First-principles data

Compound	Symmetry	Case	Theory	Remark	Result
HfCo2	Fd-3m	neutral H interstitial, 24-atom cell	DFT (PBEsol)	doubtful	net spin magnetisation per cell 4.84 Bohr magnetons
ordered Sn₀.₅Si₁.₅GeC	Pmm2, No. 25	ε_biaxial = +3%, strain plane (001) in the ordered-cell basis	DFT (r2SCAN)	-	density of states within about 0.4 eV of the Fermi energy 0.214 states/eV per atom